According to r2SCAN, RuReBr₂Cl₄ (No. 12) has a magnetic moment of 0.00 μB per atom.
According to PBE, MoAl₃ (No. 12) has a magnetic moment of 0.00 μB per atom.
According to r2SCAN, Cu₃W₂Re₂O₁₂ (No. 12) has a magnetic moment of 0.00 μB per atom.
According to r2SCAN, orthorhombic CdSnO₃ has a magnetic moment of 0.00 μB per atom.
At the r2SCAN+rVV10 level, SrEuSiO₄ (No. 164) (remark: the magnetic order is undecided) shows a magnetic moment of 1.00 μB per atom.
According to r2SCAN, Li₂SiP₂ (No. 122) has a magnetic moment of 0.00 μB per atom.
According to r2SCAN, ZrMo2GaC2 (P63/mmc) has a magnetic moment of 0.00 μB per atom.
According to r2SCAN+U, CoSO₄·H₂O (No. 15) has a magnetic moment of 0.00 μB per atom.
According to r2SCAN+rVV10, Pr₂CuSb₄ (No. 115) (remark: 4f moments left out) has a magnetic moment of 0.00 μB per atom.
According to PBE, Mg2Si (Fm-3m) has a magnetic moment of 0.00 μB per atom.
According to r2SCAN, LaIrC (No. 131) has a magnetic moment of 0.00 μB per atom.
At the PBEsol level, CaCdZn (No. 187) shows a magnetic moment of 0.00 μB per atom.
According to r2SCAN+rVV10, Sr2PtSe (Fm-3m) has a magnetic moment of 0.00 μB per atom.
At the r2SCAN+rVV10 level, Pb₄HgS₅ (No. 1) shows a magnetic moment of 0.00 μB per atom.
According to r2SCAN, KSi (No. 217) has a magnetic moment of 0.00 μB per atom.
According to r2SCAN, Cs₂TlBiBr₆ (No. 225) has a magnetic moment of 0.00 μB per atom.
At the r2SCAN+rVV10 level, K2NaSc3Zr2O10 (Cm) shows a magnetic moment of 0.00 μB per atom.
According to r2SCAN+rVV10, Tl2Co3S4 (Ibam) has a magnetic moment of 0.00 μB per atom.
According to r2SCAN, MgSO₄·H₂O (No. 15) has a magnetic moment of 0.00 μB per atom.
At the r2SCAN level, SmIn₄Te₅ (No. 166) (remark: 4f moments left out) shows a magnetic moment of 0.00 μB per atom.
At the r2SCAN level, Mn₂FeSi (No. 119) shows a magnetic moment of 0.31 μB per atom.
At the PBE level, K₂NaSb (No. 194) shows a magnetic moment of 0.00 μB per atom.
According to r2SCAN+rVV10, RbLi₂AuSi₄ (No. 59) has a magnetic moment of 0.00 μB per atom.
At the PBE level, YAu₃ (No. 221) shows a magnetic moment of 0.00 μB per atom.
At the r2SCAN level, Sr₃Bi₂Co₂O₉ (No. 44) shows a magnetic moment of 0.00 μB per atom.
At the PBE level, AgCuF7 (Imma) shows a magnetic moment of 0.11 μB per atom.
According to r2SCAN+rVV10, CsNb2Cl7 (Fdd2) has a magnetic moment of 0.00 μB per atom.
According to r2SCAN+rVV10, Cs₂PtXe₂ (No. 122) has a magnetic moment of 0.00 μB per atom.
At the r2SCAN level, SrEuTi2O6 (Cmmm) (remark: the magnetic order is undecided) shows a magnetic moment of 0.70 μB per atom.
According to PBE, rhombohedral BaTiO₃ has a magnetic moment of 0.00 μB per atom.
According to r2SCAN+U, K₂CrCl₄ (No. 123) has a magnetic moment of 0.00 μB per atom.
According to r2SCAN+U, LiFeSnO4 (Pmc21) has a magnetic moment of 0.00 μB per atom.